Computed values

Ga2CuDy2O7 (Pnnm, No. 58) / r²SCAN / density: 7.22 g/cm³ / energy above competing phases: 67 meV/atom
ZnFe3Ti2 (P-3m1, No. 164) / r²SCAN / density: 6.78 g/cm³ / energy above competing phases: 138 meV/atom / cohesive energy: 4.24 eV/atom / states at Fermi level: 0.47 per eV per atom
Cd2Pt5U (P4/mmm, No. 123) / r²SCAN / density: 17.05 g/cm³ / energy above competing phases: 15 meV/atom / cohesive energy: 5.13 eV/atom / states at Fermi level: 0.31 per eV per atom
Gd2O3 (R-3m) / r²SCAN / density: 8.45 g/cm³ / energy above competing phases: 107 meV/atom / cohesive energy: 6.93 eV/atom [lab value: Gd2O3 (phase not stated): density 7.407 g/cm³ (powder, 288 K, printed as relative density)]
Co2La (P6/mmm, No. 191) / r²SCAN / density: 7.19 g/cm³ / energy above competing phases: 52 meV/atom / cohesive energy: 4.46 eV/atom / states at Fermi level: 0.28 per eV per atom
VMg4S5 (I4/m, No. 87) / r2SCAN+rVV10 / density: 2.98 g/cm³ / energy above competing phases: 29 meV/atom / cohesive energy: 4.36 eV/atom
C14 Al2Zr / r²SCAN / density: 4.57 g/cm³ / energy above competing phases: -53 meV/atom / states at Fermi level: 0.32 per eV per atom [lab value: density 4.56 g/cm³ (C14, MgZn2 type Laves phase, calculated from X-ray cell)]
CoFe6Ge (R-3m, No. 166) / r²SCAN / density: 8.20 g/cm³ / energy above competing phases: 20 meV/atom / cohesive energy: 4.66 eV/atom / states at Fermi level: 0.54 per eV per atom
Fe5MgO9 (P-1, No. 2) / r2SCAN+U / density: 4.91 g/cm³ / energy above competing phases: 48 meV/atom
Sc7Ta8N16 (R-3m) / r²SCAN / density: 9.58 g/cm³ / energy above competing phases: 126 meV/atom / cohesive energy: 7.11 eV/atom / states at Fermi level: 0.35 per eV per atom
calcite-type VBO3 (R-3c, No. 167) / r2SCAN+U / density: 4.05 g/cm³ / energy above competing phases: -41 meV/atom
Al4LiSb4I (Pmn2_1, No. 31) / r2SCAN+rVV10 / density: 4.07 g/cm³ / cohesive energy: 3.33 eV/atom